| compound | space group | functional | bulk modulus B [GPa] |
|---|---|---|---|
| O6ReV2 | P-31m, #162 | r2SCAN | 270 |
| EuOs4Si4 | I4/mmm, #139 | r2SCAN | 197 |